First-principles data

formula & case & functional & remark & result \\
\hline
the gas-phase reaction Ta(OMe)5 + H2O → Ta(OH)(OMe)4 + MeOH & - & CCSD(T)//PBE0-D3(BJ) & not checked against measurements; the saddle lies below the separated products; the reactants first form a complex; the barrier from the reactants' complex may be much higher & activation enthalpy at 298 K (one step, from separated reactants) -20.7 kJ/mol \\
the gas-phase reaction TaBr5 + H2 → TaHBr4 + HBr & - & CCSD(T)//PBE0-D3(BJ) & not checked against measurements & activation enthalpy at 298 K (one step, from separated reactants) 109.4 kJ/mol \\
gas-phase reaction HiPr-amd → CH3CH(CH3)NHC(CH3)NH + CH3CHCH2 & HiPr-amd: N,N'-diisopropylacetamidine & optB88-vdW//PBE0-D3(BJ) & the same calculation in ωB97M-V missed its lab check on main-group barriers & activation enthalpy at 298 K (one step) 239.8 kJ/mol \\
abstraction reaction NbBr5 + H → NbBr4 + HBr in the gas phase & - & r2SCAN-D4//ωB97X-D3(BJ) & the same calculation in ωB97M-V missed its lab check on activation energies & activation enthalpy at 298 K (from separated reactants, doublet path) -16.1 kJ/mol \\